{"compound": "Cu2O(100) with 5.6 bridging OH per nm² (a model of copper's native oxide)", "system": "H2 adsorbed on a full inhibitor layer of ethanol (bound by EtOH + OH* → C2H5O* + H2O; 5.6 per nm²), 1.43 nm² cell", "method": "transition-state theory on HSE06-D3(BJ)//r2SCAN+rVV10", "remark": "r2SCAN+rVV10 missed its lab check on layers' densities and losses", "log10 of the rate coefficient for molecular desorption in s⁻¹ at 150 °C": 11.9, "log10 of the rate coefficient for molecular desorption in s⁻¹ at 250 °C": 11.9, "log10 of the rate coefficient for molecular desorption in s⁻¹ at 350 °C": 11.8, "log10 of the rate coefficient for molecular desorption in s⁻¹ at 450 °C": 11.8}
{"compound": "Si(100)-(2×1), with one Cl on each dimer atom", "system": "Si2H6 adsorbed, 1.18 nm² cell", "method": "transition-state theory on HSE06-D3(BJ)//r2SCAN+rVV10", "remark": "not checked against measurements; a lower, reacted state exists", "log10 of the rate coefficient for molecular desorption in s⁻¹ at 150 °C": 12.5, "log10 of the rate coefficient for molecular desorption in s⁻¹ at 250 °C": 12.9}
{"compound": "chlorinated m-HfO2(-111) (2.3 terminal Cl/nm², 6.9 bridging Cl/nm²)", "system": "(dimethylamino)trimethylsilane adsorbed, simulation cell cross-section 1.31 nm²", "method": "transition-state theory on r2SCAN+rVV10", "remark": "not checked against measurements; includes the strain of a crowded layer", "log10 of the rate coefficient for molecular desorption in s⁻¹ at 150 °C": 12.5}
{"compound": "clean (111) facet of Cu", "system": "tetrakis(dimethylamido)hafnium adsorbed on a full inhibitor layer of butylphosphonic acid (bound by BuPO3H2 → PC4H10O3* + ½ H2; 5.4 per nm²), less one molecule per cell,, simulation cell cross-section 1.48 nm²", "method": "transition-state theory on optB88-vdW//r2SCAN+rVV10", "remark": "not checked against measurements; the reference layer relaxed to a lower form; with estimated vibrations", "log10 of the rate coefficient for molecular desorption in s⁻¹ at 150 °C": 11.6, "log10 of the rate coefficient for molecular desorption in s⁻¹ at 250 °C": 13.0}
{"compound": "clean (110) facet of W", "system": "tetrakis(dimethylamido)hafnium adsorbed on a full inhibitor layer of 3-hexyne (bound by hexyne → C6H9* + ½ H2; 3.4 per nm²), less one molecule per cell,, simulation cell cross-section 1.48 nm²", "method": "transition-state theory on rev-vdW-DF2//r2SCAN+rVV10", "remark": "not checked against measurements; with estimated vibrations", "log10 of the rate coefficient for molecular desorption in s⁻¹ at 150 °C": 11.8}
{"compound": "Cl-terminated α-cristobalite SiO2(101) (4.9 Cl/nm²)", "system": "(dimethylamino)trimethylsilane adsorbed, simulation cell cross-section 1.63 nm²", "method": "transition-state theory on HSE06-D3(BJ)//r2SCAN+rVV10", "remark": "not checked against measurements", "log10 of the rate coefficient for molecular desorption in s⁻¹ at 150 °C": 12.1, "log10 of the rate coefficient for molecular desorption in s⁻¹ at 250 °C": 12.9}
{"compound": "amorphous Al2O3 with 7.2 OH/nm²", "system": "MoO2Cl2 adsorbed on a full inhibitor layer of benzotriazole (bound by benzotriazole + OH* → C6H4N3* + H2O; 3.6 per nm²), simulation cell cross-section 1.11 nm²", "method": "transition-state theory on optB88-vdW//r2SCAN+rVV10", "remark": "not checked against measurements; one patch of a glass that a learned potential made; the slab has a lower form; with estimated vibrations", "log10 of the rate coefficient for molecular desorption in s⁻¹ at 250 °C": 12.0, "log10 of the rate coefficient for molecular desorption in s⁻¹ at 400 °C": 13.0}
{"compound": "clean (110) facet of Mo", "system": "Mo(CO)6 adsorbed on a full inhibitor layer of 1-hexyne (bound by BuCCH → C6H9* + ½ H2; 5.9 per nm²), less one molecule per cell,, simulation cell cross-section 1.54 nm²", "method": "transition-state theory on r2SCAN+rVV10", "remark": "not checked against measurements; with estimated vibrations", "log10 of the rate coefficient for molecular desorption in s⁻¹ at 150 °C": 12.4}